formula	space group	case	method	result
Se	#55	-	r2SCAN+D3(BJ)	near-Fermi-level density of states (DOS, window half-width ≈ 0.2 eV) 0.458 states/eV per atom
GeSi3O8	#143	P = 1.5 GPa	r²SCAN	relative volume variation -3.780 %